Calculated properties

We ran LC-ωPBE-D3(BJ)/SMD//B3LYP-D4 on the aqueous cleavage of the In-P bond of In(OH)2(H2O)-PH2 (a cluster model of InP) by acid hydrolysis with H3O⁺ (2 further explicit waters, etchant at 1 mol/L, hydrolysis) (remark: this method missed its lab check; the change with temperature is unreliable; the metal has fewer neighbors than in many solids, so may react far more easily than its film; the metal may hold too few waters; ωB97M-V's barriers on metals are below measured ones) and found that its log10 of the per-bond transition state theory rate in s⁻¹ at 80 °C in 1 M etchant is 2.2 and its log10 of the per-bond transition state theory rate in s⁻¹ at 160 °C in 1 M etchant is 4.1.
When a complex of a N substitutional on Se and a N substitutional on Se in 2H-tungsten diselenide (2H polytype, at the measured lattice, charge 0, Cs symmetry, atom: one of the defect's two N, with 3 W as neighbours) is calculated with r²SCAN, the largest principal self-force constant with all other atoms frozen is 17.3 eV/Å², the middle eigenvalue of the on-site force-constant matrix with all other atoms held fixed is 16.6 eV/Å² and the on-site force constant along the softest direction (all other atoms fixed) is 15.2 eV/Å².